Computed values

r²SCAN+rVV10 shifted to the HSE06 gap run on NaAgMgBr4 (Imma) finished: refractive index at long wavelengths = 1.83, electronic permittivity = 3.33, refractive index at 589 nm = 1.87, birefringence at long wavelengths = 0.018, birefringence at 589 nm = 0.021, Abbe number = 29
r²SCAN+rVV10 shifted to the HSE06 gap run on Tl2SnSeS (P21/m) finished: refractive index at long wavelengths = 3.51, electronic permittivity = 12.3, refractive index at 589 nm = 3.97, birefringence at long wavelengths = 0.358, birefringence at 589 nm = 0.399, onset of direct absorption at 1 per μm = 0.86 eV
r²SCAN+rVV10 shifted to the HSE06 gap run on CeNdH2Br4 (P-6m2) finished: refractive index at long wavelengths = 1.89, electronic permittivity = 3.57, refractive index at 589 nm = 1.92, birefringence at long wavelengths = 0.071, birefringence at 589 nm = 0.079, Abbe number = 44
r²SCAN shifted to the HSE06 gap run on BaPtWO6 (P312) finished: refractive index at long wavelengths = 2.16, electronic permittivity = 4.66, refractive index at 589 nm = 2.25, birefringence at long wavelengths = 0.216, birefringence at 589 nm = 0.259, Abbe number = 16